DFT results

Calculations on N2O(ads) → N2(ads) + O(ads) on Ru(0001) at an O precoverage of 9.8 nm⁻² (1.02 nm² cell) with rev-vdW-DF2 (remark: the barrier may be too high, as the path starts above the reactants' lowest state) yield a stretched N-O bond length in the TS geometry (bond breaking) of 1.48 Å, a modulus of the imaginary harmonic frequency of the transition structure on a rigid slab of 412 cm^-1, a net Bader charge of the adsorbate at the transition state of -0.68 e and a ZPE(TS) − ZPE(reactant state) of -0.09 eV.